Calculated properties

Compound  Space group  Case  Theory  Result  expt.
Hf2Se7TeZr2  Cm, No. 8  +1% uniaxial deformation along [001]  r2SCAN+D3(BJ)  lattice constant a 26.04 Å; b-axis lattice constant 3.784 Å; c 6.637 Å; ρ 6.413 g/cm3; mean nearest-neighbour distance 2.691 Å; shortest Zr–X distance (X in the first shell) 2.670 Å  -
Bi3S2Se2  C2/m, No. 12  -  r2SCAN  lattice constant a 15.14 Å; b-axis lattice constant 4.439 Å; c 6.959 Å; ρ 6.701 g/cm3; mean nearest-neighbour distance 2.857 Å; β angle of the conventional unit cell 115.9 deg  -
Ag10Te4SeS  C2  at 4.5 GPa  r2SCAN  lattice constant a 4.483 Å; b-axis lattice constant 13.20 Å; c 12.64 Å; ρ 7.559 g/cm3; mean nearest-neighbour distance 2.592 Å; shortest Te–X distance (X in the first shell) 2.699 Å  -
IrO6Sr2Zr  C2/m, No. 12  external pressure of 4 GPa  r2SCAN  lattice constant a 9.774 Å; b-axis lattice constant 5.630 Å; c 5.709 Å; ρ 7.207 g/cm3; mean nearest-neighbour distance 2.100 Å; shortest O–X distance (X in the first shell) 1.979 Å  -
Mg10SSeTe8  C222, No. 21  -  PBEsol  lattice constant a 6.338 Å; b-axis lattice constant 31.20 Å; c 6.338 Å; ρ 3.644 g/cm3; mean nearest-neighbour distance 2.700 Å  -
Cd5S2Te4Zn  Cm, No. 8  (001) in-plane biaxial strain of -1.5%  HSE06  lattice constant a 22.54 Å; b-axis lattice constant 4.365 Å; c 7.776 Å; ρ 5.523 g/cm3; mean nearest-neighbour distance 2.604 Å; shortest Zn–X distance (X in the first shell) 2.344 Å  -
Sn4CGe3  P3m1  -  r2SCAN  lattice constant a 4.110 Å; c 13.90 Å; ρ 5.755 g/cm3; mean nearest-neighbour distance 2.452 Å; shortest Ge–X distance (X in the first shell) 2.500 Å; first-shell Ge bond distance (max.) 2.669 Å  -
hexagonal diamond Si  P63/mmc, No. 194  -  r2SCAN  lattice constant a 3.832 Å; c 6.342 Å; ρ 2.313 g/cm3; mean nearest-neighbour distance 2.353 Å; shortest Si–X distance (X in the first shell) 2.353 Å; first-shell Si bond distance (max.) 2.371 Å  a = 3.8, c = 6.28 Å (δ-Si, α-La type, decompressed from β-Si); Si (cubic, Fd-3m): density = 2.33 g/cm³ (298 K)